melt-quenched amorphous InGaZnO$_4$ (quench rate 3 K/ps), O atom (neighbours Zn at 1.99 Å (which has 4 O), Zn at 2.00 Å (4 O), Ga at 2.06 Å (5 O), In at 2.25 Å (5 O); 2.3 Å from the defect) at an O vacancy (charge +2; the missing O was bonded to 1 In, 1 Ga and 2 Zn; nearest metals Zn at 1.8 Å, Zn at 1.8 Å, Ga at 2.7 Å, In at 3.0 Å and Zn at 3.0 Å) by LAK ΔSCF on r²SCAN geometries (remark: not checked against measurements; a learned potential made the glass; includes a lasting rearrangement of the glass; without the cell's charged background, about 0.2 eV higher per unit of positive charge) → core-level O 1s binding-energy shift (relative to its element's mean in the defect-free film) 0.46 eV